Simulation summary

Formula	Space group	Case	Method	Remark	Substitutional energy [eV]
tetragonal yttrium niobate	-	Te on the Nb site (Te_{Nb}), on 1 of 10 sublattice sites	GGA-PBEsol	-	7.11
stibnite Sb2S3	Pnma	Ge substituting for Sb (3-fold site), 1 in 16	LDA	doubtful: it includes the strain energy of another functional's geometry	0.71
Cu3AsS4	P-43m	Zn substituting for As, 1 in 8	r²SCAN+SOC	-	-1.29
CaGa2As2	P63/mmc	In substituting for Ga, 1 in 28	AM05	doubtful: it includes the strain energy of another functional's geometry	0.25